Calculated properties

CoNi3 (space group Cmmm, no. 65) / DFT (PBEsol) / volume per atom 10.4 Å3/atom
GeSiO4 (space group Cmmm, no. 65), +2.4% uniaxial strain along [100] / HSE03 / calculated minimum vertical band gap 4.288 eV
InAl2As3 (space group Imm2), on the lattice of InAl2P3 / DFT (PBEsol) (remark: doubtful) / direction-averaged optical dielectric constant 10.05 / mean long-wavelength refractive index 3.171
Ge2Sc2Te5 (space group P-3m1), +1.2% biaxial strain in the (0001) plane / rVV10 / unit-cell edge length a 4.285 angstrom / cell length c 17.09 angstrom / D_calc 5.333 g cm⁻³ / ⟨dNN⟩ 2.969 angstrom / minimum distance from Ge to its nearest neighbors 3.028 angstrom / first-shell Ge bond distance (max.) 3.060 angstrom